DFT results

1. bare tetragonal SrTiO3(001), SrO-ended, ordered monolayer of the sulfonic acid C18H38O3S (R-SO3H → RSO3* + H*, R = octadecyl, H* on a surface anion), 3.3 molecules/nm², 1 per cell: optB88-vdW on rev-vdW-DF2 geometries (remark: not checked against measurements) average reaction energy per adsorbate (uncoated surface and gas as reference, negative = favourable) -5.04 eV
2. bare W(110), ordered monolayer of the carboxylic acid C7HF5O2 (R-COOH → RCOO* + ½ H2, R = pentafluorophenyl), 4.04 molecules per nm², 2 per cell: r2SCAN+rVV10 on rev-vdW-DF2 geometries (remark: not checked against measurements) average reaction energy per adsorbate (uncoated surface and gas as reference, negative = favourable) -2.88 eV, work function of the unfunctionalized surface 5.01 eV
3. adsorbate-free RuAl(110), ordered monolayer of the sulfonic acid C6H6O3S (R-SO3H → RSO3* + ½ H2, R = phenyl), 3.99 molecules/nm², 2 per cell: rev-vdW-DF2 (remark: not checked against measurements; r2SCAN+rVV10's magnetism here may be an artefact) average reaction energy per adsorbate (uncoated surface and gas as reference, negative = favourable) -2.00 eV, areal reaction energy ΔE/A (uncoated surface and gas as reference, ΔE < 0 favorable) -8.0 eV/nm², work function of the unfunctionalized surface 4.94 eV
4. unmodified platinum (111), ordered monolayer of the sulfonic acid C12H26O3S (R-SO3H → RSO3* + ½ H2, R = dodecyl), 4.28 molecules/nm², 2 per cell: optB88-vdW on rev-vdW-DF2 geometries (remark: not checked against measurements; includes a rearrangement of the surface) average reaction energy per adsorbate (uncoated surface and gas as reference, negative = favourable) -1.87 eV
5. Si(111), with one H on each top Si atom, ordered monolayer of the alkene C8H3F5 (Si-H* + R-CH=CH2 → Si-CH2CH2R*, R = pentafluorophenyl), 3.13 molecules per nm², 2 per cell: r2SCAN+rVV10 on rev-vdW-DF2 geometries (remark: not checked against measurements) average reaction energy per adsorbate (uncoated surface and gas as reference, negative = favourable) -1.82 eV
6. unmodified aluminum (111), ordered monolayer of the sulfonic acid C8H18O3S (R-SO3H → RSO3* + ½ H2, R = octyl), 4.15 molecules/nm², 2 per cell: rev-vdW-DF2 (remark: not checked against measurements; a thicker slab binds a little more weakly) average reaction energy per adsorbate (uncoated surface and gas as reference, negative = favourable) -2.75 eV, areal reaction energy ΔE/A (uncoated surface and gas as reference, ΔE < 0 favorable) -11.4 eV/nm²
7. unmodified rhodium (111), ordered monolayer of the phosphonic acid C18H39O3P (R-PO(OH)2 → RPO3* + H2, R = octadecyl), 3.22 molecules/nm², 1 per cell: r2SCAN+rVV10 on rev-vdW-DF2 geometries (remark: not checked against measurements) average reaction energy per adsorbate (uncoated surface and gas as reference, negative = favourable) -2.48 eV, work function of the unfunctionalized surface 5.25 eV
8. clean α-Al$_2$O$_3$(0001) surface, ordered monolayer of the thiol C7H8S (R-SH → RS* + H*, R = benzyl, H* on a surface anion), 3.41 molecules/nm², 2 per cell: optB88-vdW on rev-vdW-DF2 geometries (remark: not checked against measurements) average reaction energy per adsorbate (uncoated surface and gas as reference, negative = favourable) -2.22 eV
9. bare Mo(110), ordered monolayer of the thiol C6H6S (R-SH → RS* + ½ H2, R = phenyl), 4.09 molecules per nm², 2 per cell: r2SCAN+rVV10 on rev-vdW-DF2 geometries (remark: not checked against measurements; a ring has leant over, and binds through its carbons) average reaction energy per adsorbate (uncoated surface and gas as reference, negative = favourable) -3.00 eV
10. unmodified iridium (111), ordered monolayer of the amine C8H19N (R-NH2 → RNH2*, R = octyl), 5.24 molecules/nm², 1 per cell: rev-vdW-DF2 (remark: not checked against measurements; a thicker slab probably binds a little more strongly) average reaction energy per adsorbate (uncoated surface and gas as reference, negative = favourable) -1.57 eV, areal reaction energy ΔE/A (uncoated surface and gas as reference, ΔE < 0 favorable) -8.2 eV/nm²
11. adsorbate-free rutile-type TiO$_2$(110), ordered monolayer of the thiol C6HF5S (R-SH → RS* + H*, R = pentafluorophenyl, H* on a surface anion), 2.61 molecules/nm², 1 per cell: optB88-vdW on rev-vdW-DF2 geometries (remark: not checked against measurements; sensitive to the slab's thickness) average reaction energy per adsorbate (uncoated surface and gas as reference, negative = favourable) -1.31 eV
12. unmodified nickel (111), ordered monolayer of the phosphonic acid C12H24F3O3P (R-PO(OH)2 → RPO3H* + ½ H2, R = 12,12,12-trifluorododecyl), 3.85 molecules/nm², 1 per cell: BEEF-vdW on rev-vdW-DF2 geometries (remark: not checked against measurements) average reaction energy per adsorbate (uncoated surface and gas as reference, negative = favourable) -1.46 eV, work function of the unfunctionalized surface 5.28 eV
13. clean (001) surface of monoclinic HfO$_2$, ordered monolayer of the carboxylic acid C12H25NO2 (R-COOH → RCOO* + H*, R = 11-aminoundecyl, H* on a surface anion), 2.53 molecules/nm², 2 per cell: optB88-vdW on rev-vdW-DF2 geometries (remark: not checked against measurements; the surface may rebuild to a lower form; includes a rearrangement of the surface) average reaction energy per adsorbate (uncoated surface and gas as reference, negative = favourable) -3.87 eV
14. adsorbate-free TiN(100), ordered monolayer of the thiol C12H23F3S (R-SH → RS* + ½ H2, R = 12,12,12-trifluorododecyl), 4.48 molecules/nm², 2 per cell: r2SCAN+rVV10 on rev-vdW-DF2 geometries (remark: not checked against measurements) average reaction energy per adsorbate (uncoated surface and gas as reference, negative = favourable) -2.34 eV, work function of the unfunctionalized surface 2.78 eV
15. unmodified palladium (111), ordered monolayer of the thiol C8H18S (R-SH → RS* + ½ H2, R = octyl), 4.36 molecules/nm², 2 per cell: BEEF-vdW on rev-vdW-DF2 geometries (remark: not checked against measurements; r2SCAN+rVV10's magnetism here may be an artefact) average reaction energy per adsorbate (uncoated surface and gas as reference, negative = favourable) -1.52 eV, work function of the unfunctionalized surface 5.47 eV
16. clean (-111) surface of monoclinic ZrO$_2$, ordered monolayer of the carboxylic acid C8H8O2 (R-COOH → RCOO* + H*, R = benzyl, H* on a surface anion), 4.51 molecules/nm², 2 per cell: BEEF-vdW on rev-vdW-DF2 geometries (remark: not checked against measurements) average reaction energy per adsorbate (uncoated surface and gas as reference, negative = favourable) -1.72 eV
17. adsorbate-free AlN(10-10), ordered monolayer of the phosphonic acid C11H23O3P (R-PO(OH)2 → RPO3H* + H*, R = undec-10-enyl, H* on a surface anion), 3.24 molecules/nm², 1 per cell: r2SCAN+rVV10 on rev-vdW-DF2 geometries (remark: not checked against measurements; protons moved, so the layer isn't quite the equation's product) average reaction energy per adsorbate (uncoated surface and gas as reference, negative = favourable) -7.68 eV
18. 4H-SiC(0001):OH, with a 1:1 ratio of OH to top-layer Si atoms, ordered monolayer of the aminosilane C11H19NSi (O-H* + R-SiMe2(NMe2) → O-SiMe2R* + HNMe2, R = benzyl), 3.05 molecules/nm², 2 per cell: optB88-vdW on rev-vdW-DF2 geometries (remark: not checked against measurements; on the hexagonally stacked one of this polytype's two terraces) average reaction energy per adsorbate (uncoated surface and gas as reference, negative = favourable) -0.76 eV
19. adsorbate-free NiAl(110), ordered monolayer of the carboxylic acid C11H5F17O2 (R-COOH → RCOO* + ½ H2, R = 1H,1H,2H,2H-perfluorodecyl), 2.47 molecules/nm², 2 per cell: optB88-vdW on rev-vdW-DF2 geometries (remark: not checked against measurements) average reaction energy per adsorbate (uncoated surface and gas as reference, negative = favourable) -2.67 eV
20. bare β-Ga2O3(010), ordered monolayer of the carboxylic acid C9H18O2 (R-COOH → RCOO* + H*, R = octyl, H* on a surface anion), 1.46 molecules per nm², 1 per cell: rev-vdW-DF2 (remark: not checked against measurements; the uncoated surface has a lower, rebuilt form) average reaction energy per adsorbate (uncoated surface and gas as reference, negative = favourable) -3.83 eV, areal reaction energy ΔE/A (uncoated surface and gas as reference, ΔE < 0 favorable) -5.6 eV/nm²
21. bare WC(0001), ending in W, ordered monolayer of the thiol C12H26S (R-SH → RS* + ½ H2, R = dodecyl), 5.47 molecules/nm², 2 per cell: BEEF-vdW on rev-vdW-DF2 geometries (remark: not checked against measurements) average reaction energy per adsorbate (uncoated surface and gas as reference, negative = favourable) -2.31 eV, work function of the unfunctionalized surface 5.09 eV
22. bare (0001) surface of θ-TaN ending in an Ta layer, ordered monolayer of the phosphonic acid C4H11O3P (R-PO(OH)2 → RPO3H* + ½ H2, R = butyl), 3.84 molecules/nm², 2 per cell: BEEF-vdW on rev-vdW-DF2 geometries (remark: not checked against measurements; the uncoated surface has a lower, rebuilt form; a head's P has sunk onto the metal, so it's no plain phosphonate; a proton has passed between the heads, so the equation gives their average form) average reaction energy per adsorbate (uncoated surface and gas as reference, negative = favourable) -2.90 eV
23. bare RuO2(110), ordered monolayer of the thiol C6H6S (R-SH → RS* + H*, R = phenyl, H* on a surface anion), 5.1 molecules per nm², 2 per cell: optB88-vdW on rev-vdW-DF2 geometries (remark: not checked against measurements; r2SCAN+rVV10's magnetism here may be an artefact; without spin, though the layer may be magnetic) average reaction energy per adsorbate (uncoated surface and gas as reference, negative = favourable) -2.12 eV
24. unmodified tantalum (110), ordered monolayer of the carboxylic acid C12H22O2 (R-COOH → RCOO* + ½ H2, R = undec-10-enyl), 3.72 molecules/nm², 2 per cell: rev-vdW-DF2 (remark: not checked against measurements; a carboxylate has bent over, and binds through its carbon too) average reaction energy per adsorbate (uncoated surface and gas as reference, negative = favourable) -4.30 eV, areal reaction energy ΔE/A (uncoated surface and gas as reference, ΔE < 0 favorable) -16.0 eV/nm²